Simulation summary

According to r2SCAN with semicore states, a Ga atom (bonded to 4 O at 1.80 to 1.92 Å) in amorphous In-Ga mixed oxide with a molar In-to-Ga ratio of 1:5 (defect-free, quenched sample 8) (remark: such values missed their lab check; a learned potential made the glass) has a quadrupole coupling C_Q of ⁷¹Ga of 21.1 MHz.

According to LAK on r2SCAN geometries, a Ga atom (bonded to 4 O; 3.38 Å from the defect) at an O vacancy (charge +2; the missing O was bonded to 3 Ga; nearest metals Ga at 1.7 Å, Ga at 2.4 Å, Ga at 2.7 Å, Ga at 2.9 Å and Ga at 3.2 Å) in amorphous Ga-Zn mixed oxide with a molar Ga-to-Zn ratio of 5:1 (remark: such values missed their lab check; a learned potential made the glass) has a quadrupole coupling C_Q of ⁷¹Ga of 13.7 MHz.

According to r²SCAN, a Ga atom (bonded to 4 O; to 5 O without the defect; 2.58 Å from the defect) at an O vacancy (charge +2; the missing O was bonded to 1 In and 2 Ga; nearest metals In at 2.4 Å, Ga at 2.5 Å, Ga at 2.6 Å, Ga at 2.8 Å and Ga at 3.2 Å) in amorphous In-Ga mixed oxide with a molar In-to-Ga ratio of 1:2 (remark: such values missed their lab check; a learned potential made the glass; includes a lasting rearrangement of the glass; the sign means little, as η is near 1) has a quadrupole coupling C_Q of ⁷¹Ga of -25.1 MHz and a field-gradient asymmetry η of 0.94.

At the r²SCAN level, a Ga atom (neighbours O at 1.83, 1.85 and 1.96 Å; H at 1.59 Å; nearest metal Ga at 2.86 Å; 1.59 Å from the defect) at an O vacancy holding two H (charge +2; as one H on metal and a hydroxyl; the missing O was bonded to 1 In and 2 Ga; nearest metals Ga at 1.8 Å, In at 2.2 Å, Ga at 2.5 Å, Ga at 3.4 Å and Ga at 3.8 Å) in amorphous oxide with a metal composition of In:Ga:Zn = 2:3:1 (remark: such values missed their lab check; a learned potential made the glass; the sign means little, as η is near 1) shows a quadrupole coupling C_Q of ⁷¹Ga of -23.8 MHz and a field-gradient asymmetry η of 0.96.